Relaxed structures from a DFT study of 4H-SiC (P63mc) with In on 1.56% of the Si sites (7.6×10²⁰ cm⁻³); periodic array of neutral dopants, site beside 4 C (hexagonal), at the undoped r2SCAN lattice

They can include metastable forms, forms that only their symmetry keeps from distorting, and reference structures, such as a clean host or a free molecule. Many lattices were held, and may come from another functional.

A doped cell (64 C, 1 In and 63 Si atoms, net moment 0.2 μB), relaxed in r2SCAN on the undoped crystal's lattice:
128
Lattice="0 0 10.0772 12.3113 0 0 -6.1556 10.6619 0" pbc="T T T"
In 0 0 0.02
Si 4.62 2.667 0.001
Si 7.692 2.667 0.001
Si -3.073 5.334 0.004
Si 3.073 5.334 0.004
Si 6.156 5.328 0.001
Si 0 10.657 0.004
C 3.076 -0.001 1.89
C 9.235 -0.001 1.89
C -1.537 2.665 1.89
C 1.537 2.665 1.89
C 4.617 2.665 1.888
C 7.695 2.665 1.888
C -3.076 5.332 1.888
C 0 5.331 1.884
C 3.076 5.332 1.888
C 6.156 5.331 1.888
C -4.617 7.998 1.89
C -1.538 7.996 1.884
C 1.538 7.996 1.884
C 4.617 7.998 1.89
C 0 10.66 1.888
C 0 0 2.132
Si 3.077 1.777 2.52
Si 6.156 1.777 2.518
Si 9.234 1.777 2.52
Si -1.538 4.443 2.518
Si 1.538 4.443 2.518
Si 4.616 4.443 2.518
Si 7.695 4.443 2.518
Si -3.077 7.108 2.518
Si 0 7.108 2.516
Si 3.077 7.108 2.518
Si 6.156 7.109 2.52
Si -1.539 9.773 2.518
Si 1.539 9.773 2.518
Si 0 1.785 2.566
Si -4.61 9.769 2.566
Si 4.61 9.769 2.566
C 3.077 1.776 4.415
C 6.156 1.777 4.413
C 9.234 1.776 4.415
C -1.539 4.448 4.408
C 1.539 4.448 4.408
C 4.617 4.442 4.413
C 7.695 4.442 4.413
C -3.073 7.105 4.408
C 0 7.108 4.41
C 3.073 7.105 4.408
C 6.156 7.109 4.415
C -1.534 9.77 4.408
C 1.534 9.77 4.408
C 0 1.8 4.452
C -4.597 9.762 4.452
C 4.597 9.762 4.452
Si 0 0 5.047
Si -1.541 2.677 5.041
Si 1.541 2.677 5.041
Si 4.616 2.665 5.038
Si 7.695 2.665 5.038
Si -3.077 5.332 5.035
Si 0 5.333 5.035
Si 3.077 5.332 5.035
Si 6.156 5.332 5.038
Si -4.608 7.988 5.041
Si -1.537 7.996 5.035
Si 1.537 7.996 5.035
Si 4.608 7.988 5.041
Si -3.066 10.658 5.041
Si 0 10.661 5.035
Si 3.066 10.658 5.041
C -1.544 2.683 6.915
C 1.544 2.683 6.915
C 4.617 2.666 6.928
C 7.694 2.666 6.928
C -3.077 5.332 6.922
C 0 5.333 6.924
C 3.077 5.332 6.922
C 6.156 5.33 6.928
C -4.604 7.983 6.915
C -1.537 7.995 6.924
C 1.537 7.995 6.924
C 4.604 7.983 6.915
C -3.06 10.658 6.915
C 0 10.66 6.922
C 3.06 10.658 6.915
C 0 0 6.95
Si 1.573 0.908 7.539
Si 10.739 0.908 7.539
Si 6.156 8.846 7.539
Si 4.623 0.889 7.56
Si 7.689 0.889 7.56
Si 0 3.555 7.553
Si 3.081 3.559 7.56
Si 6.156 3.554 7.558
Si 9.23 3.559 7.56
Si -1.539 6.219 7.555
Si 1.539 6.219 7.555
Si 4.614 6.214 7.56
Si 7.698 6.214 7.56
Si -3.077 8.885 7.553
Si 0 8.885 7.555
Si 3.077 8.885 7.553
C 1.734 1.001 9.371
C 10.577 1.001 9.371
C 0 3.554 9.449
C 6.156 8.659 9.371
C -3.078 8.885 9.449
C 3.078 8.885 9.449
C 4.646 0.89 9.453
C 7.665 0.89 9.453
C 3.094 3.579 9.453
C 6.156 3.554 9.452
C 9.217 3.579 9.453
C -1.538 6.22 9.45
C 1.538 6.22 9.45
C 4.603 6.193 9.453
C 7.708 6.193 9.453
C 0 8.884 9.45
Si 3.109 0.007 10.074
Si 9.202 0.007 10.074
Si 1.561 2.689 10.074
Si 10.751 2.689 10.074
Si 0 5.332 10.074
Si -1.538 7.996 10.074
Si 1.538 7.996 10.074
Si 4.607 7.966 10.074
Si 7.704 7.966 10.074

A doped cell (64 C, 1 In and 63 Si atoms, net moment 0.4 μB), relaxed in r2SCAN on the undoped crystal's lattice:
128
Lattice="0 0 10.0772 12.3113 0 0 -6.1556 10.6619 0" pbc="T T T"
Si -1.539 2.664 0.004
Si -3.078 5.331 -0.001
Si 0 5.331 -0.001
Si -4.618 7.997 0.004
Si -1.539 7.997 -0.001
Si 1.54 7.997 0.004
C 0.194 0.112 1.805
C 9.04 0.112 1.805
C 4.617 7.773 1.805
C 3.107 0.003 1.885
C 6.127 0.003 1.885
C -1.539 2.666 1.892
C 1.556 2.689 1.885
C 4.617 2.665 1.882
C 7.677 2.689 1.885
C -3.076 5.332 1.888
C -0.002 5.332 1.888
C 3.066 5.304 1.885
C 6.168 5.304 1.885
C -4.616 7.996 1.892
C -1.539 7.994 1.888
C 1.538 7.996 1.892
Si 0.025 1.798 2.517
Si 3.081 1.779 2.517
Si 6.152 1.779 2.517
Si 9.209 1.798 2.517
Si -1.539 4.443 2.521
Si 1.534 4.445 2.521
Si 4.617 4.438 2.517
Si 7.699 4.445 2.521
Si -3.077 7.108 2.521
Si -0.001 7.108 2.521
Si 3.072 7.076 2.517
Si 6.161 7.076 2.517
Si -4.586 9.784 2.517
Si -1.539 9.768 2.521
Si 1.508 9.784 2.517
In 4.617 9.773 2.533
C 0.002 1.774 4.415
C 3.079 1.777 4.411
C 6.155 1.777 4.411
C 9.231 1.774 4.415
C -1.539 4.442 4.415
C 1.537 4.444 4.412
C 4.617 4.442 4.411
C 7.697 4.444 4.412
C -3.078 7.108 4.415
C 0 7.108 4.415
C 3.082 7.108 4.415
C 6.152 7.108 4.415
C -4.618 9.777 4.415
C -1.539 9.771 4.412
C 1.541 9.777 4.415
C 4.617 9.773 4.646
Si 3.079 0 5.035
Si 6.155 0 5.035
Si 1.539 2.666 5.035
Si 4.617 2.665 5.035
Si 7.694 2.666 5.035
Si 10.772 2.662 5.036
Si -3.077 5.331 5.039
Si -0.001 5.331 5.039
Si 3.077 5.33 5.035
Si 6.156 5.33 5.035
Si -1.539 7.996 5.039
Si 1.542 7.998 5.036
Si 7.692 7.998 5.036
Si 0.005 0.003 5.086
Si 9.228 0.003 5.086
Si 4.617 7.99 5.086
C 3.083 -0.001 6.92
C 6.151 -0.001 6.92
C -1.539 2.665 6.926
C 1.541 2.67 6.92
C 4.617 2.665 6.922
C 7.693 2.67 6.92
C -3.077 5.331 6.927
C 0 5.331 6.927
C 3.075 5.327 6.92
C 6.159 5.327 6.92
C -4.617 7.997 6.926
C -1.539 7.996 6.927
C 1.539 7.997 6.926
C 0.02 0.011 6.965
C 9.214 0.011 6.965
C 4.617 7.974 6.965
Si 1.557 0.899 7.559
Si 4.617 0.889 7.552
Si 7.677 0.899 7.559
Si 10.772 0.891 7.57
Si 0 3.553 7.557
Si 3.078 3.554 7.552
Si 6.156 3.554 7.552
Si 9.233 3.553 7.557
Si -1.539 6.219 7.558
Si 1.54 6.219 7.557
Si 4.617 6.199 7.559
Si 7.694 6.219 7.557
Si -3.078 8.885 7.557
Si 0 8.885 7.557
Si 3.075 8.883 7.57
Si 6.158 8.883 7.57
C 1.567 0.905 9.431
C 4.617 0.89 9.446
C 7.666 0.905 9.431
C 3.079 3.553 9.446
C 6.154 3.553 9.446
C 4.617 6.186 9.431
C 10.772 0.891 9.461
C 0.001 3.554 9.452
C 9.233 3.554 9.452
C -1.539 6.219 9.452
C 1.54 6.219 9.452
C 7.694 6.219 9.452
C -3.078 8.886 9.452
C 0 8.886 9.452
C 3.076 8.884 9.461
C 6.158 8.884 9.461
Si 0.029 0.017 10.055
Si 3.084 0.002 10.075
Si 6.15 0.002 10.075
Si 9.204 0.017 10.055
Si 1.544 2.669 10.075
Si 4.617 2.665 10.072
Si 7.69 2.669 10.075
Si 3.077 5.325 10.075
Si 6.156 5.325 10.075
Si 4.617 7.963 10.055
